Computed values

At the r2SCAN meta-GGA level, As1 Bi1 Ru1 (P2_1/c, no. 14) shows a lattice constant a of 6.481 Å, a lattice constant b of 6.460 Å, a lattice constant c of 6.551 Å, a density of 10.04 g/cm³, a mean distance to the nearest neighbour of 2.515 Å and a β of the conventional cell of 111.7 °.